Simulation summary

Formula	Symmetry	Case	Functional	Remark	Principal ¹³⁹La hyperfine coupling of smallest magnitude [MHz]	Principal ¹³⁹La hyperfine coupling of second-largest magnitude [MHz]	¹³⁹La A-tensor principal component (largest in magnitude) [MHz]
A-type lanthanum oxide	-	Y_La, charge -1, spin 1/2, about Cs symmetry, nucleus: La with 7 O at 2.35 to 2.83 Å, 3.83 Å from the atom with the most spin, mean of 2 alike	HSE06 hybrid DFT	hardly checked against measurements for such a metal; the defect's images may have set the spin's place; the orbital term is left out, and may be large; the isotropic part lacks core polarization	-1.78	-12.2	-14.3
HfZrO4	Pc	La on Zr's site next to Si on Hf's site, polar orthorhombic phase, Hf and Zr in alternate (001) planes, charge 0, spin 1/2, about C1 symmetry, nucleus: La with 8 O at 2.31 to 2.72 Å, part of the defect, 4.41 Å from the atom with the most spin	HSE06 hybrid DFT	a lower, rearranged state exists; the isotropic part lacks core polarization	-0.04	-0.62	-0.85